First-principles data

W on Si's site near the interface of SiO2 on Si(001) (model 3) (1.4 Å into the amorphous SiO2 from interface 2, at a site bonded to 4 O) was studied in HSE06 hybrid DFT (remark: one site in one model; this method missed its lab check), where its transition level above valence band of Si (+1/0) equals 0.25 eV, its transition level below conduction band of Si (+1/0) equals 0.88 eV, its transition level above valence band of amorphous SiO2 (+1/0) equals 4.31 eV and its transition level below conduction band of amorphous SiO2 (+1/0) equals 3.16 eV. interstitial hydrogen near the interface between HfSiO$_4$ and Si(001) (0.1 Å into the amorphous HfSiO4 from interface 2, the lower (001) face of Si against HfSiO4, bonded to 2 Si at charge +1, bonded to 1 Si at charge -1) was studied in r2SCAN meta-GGA (remark: one site in one model; a metastable level in HSE06; the same calculation in HSE06 missed its lab check), where its transition level above valence band of Si (+1/0) equals 0.49 eV and its transition level above valence band of Si (0/-1) equals 0.45 eV.